Computed values

Compound; Space group; System; Method; Remark; Result
NiCoCr16; C2/m; -; r2SCAN; doubtful; calculated bandgap 0.00 eV
In5Pt; I4/mcm; -; PET-OMat-S (machine-learned potential); -; "G_Hill 20.03 GPa; Hill-averaged Young's modulus 53.32 GPa; second-order elastic constant C11 83.51 GPa; second-order elastic constant C12 27.21 GPa; second-order elastic constant C13 40.73 GPa; second-order elastic constant C33 93.03 GPa"
PdCoP; P4/nmm; Ni incorporated on the Co sublattice (Ni_Co), sublattice concentration 1/8; HSE06; -; substitution energy E_sub -0.02 eV
ZnCuPt2; I4/mmm; (100) surface, film thickness 7.9 Å; r2SCAN+SOC; -; work function 5.00 eV